Crystal & Symmetry & Case & Functional & Remark & Formation energy [eV] \\
\hline
intermetallic BaSr$_{3}$ & Fm$\bar{3}$m & neutral Ba-on-Sr antisite defect ($\mathrm{Ba_{Sr}}$) (next to 4 Ba and 4 Sr), Ba-rich limit, 32-atom supercell & r²SCAN+SOC & doubtful: it includes the strain energy of another functional's geometry & 0.0 \\
MgZn3S2Se2 & P3m1 & neutral Zn-on-Mg antisite, 32-atom cell, from the pure elements & PBEsol & - & 1.2 \\
BaCuF$_{4}$ (barium copper fluoride) & Cmc2$_{1}$ & neutral F monovacancy ($\mathrm{V_{F}}$) (site 1 of 4), 24-atom supercell, referenced to the pure elements & SevenNet-0 (machine-learned potential) & - & 2.6 \\
wurtzite AlN & - & neutral Al self-interstitial ($\mathrm{Al_{i}}$), Al-rich limit, 36-atom supercell & MACE-MPA-0 (machine-learned potential) & - & 7.1 \\
hexagonal Na2ThF6 & P-62m, hexagonal & neutral interstitial O atom (O(i)), 27-atom simulation cell, with respect to the elemental phases & MACE-MPA-0 (machine-learned potential) & - & 2.2 \\
SiO$_{2}$ & P6$_{3}$22 & neutral O monovacancy ($\mathrm{V_{O}}$) (site 1 of 2), Si-rich limit, 36-atom supercell & r2SCAN & - & 0.9 \\
LaYNb$_{2}$O$_{8}$ (lanthanum yttrium niobium oxide) & C2 & neutral La-on-Nb antisite defect ($\mathrm{La_{Nb}}$) (site 1 of 2), 24-atom supercell, referenced to the pure elements & PBEsol & - & 4.2 \\
YGaAl$_{2}$N$_{4}$ (yttrium gallium aluminum nitride) & P3m1 & neutral N monovacancy ($\mathrm{V_{N}}$) (next to 1 Al), 32-atom supercell, referenced to the pure elements & LDA & doubtful: it includes the strain energy of another functional's geometry & 4.2 \\
Hf$_{3}$ZrS$_{5}$Se$_{3}$ & Pm & neutral S monovacancy ($\mathrm{V_{S}}$) (site 4 of 5), 36-atom supercell, referenced to the pure elements & LDA & doubtful: it includes the strain energy of another functional's geometry & 3.8 \\
IrNiAs (iridium nickel arsenide) & P4/nmm & neutral As-on-Ir antisite defect ($\mathrm{As_{Ir}}$), 24-atom supercell, referenced to the pure elements & r2SCAN & doubtful: it includes the strain energy of another functional's geometry & 2.0 \\
InGaSbBi & R3m & neutral Sb monovacancy ($\mathrm{V_{Sb}}$), 28-atom supercell, referenced to the pure elements & PW91 & doubtful: it includes the strain energy of another functional's geometry & 0.9 \\
Li4Mg2SiSn & Cmm2 & neutral Mg-on-Li antisite (site 1 of 5), 32-atom cell, from the pure elements & LAK & doubtful: it includes the strain energy of another functional's geometry & 1.0 \\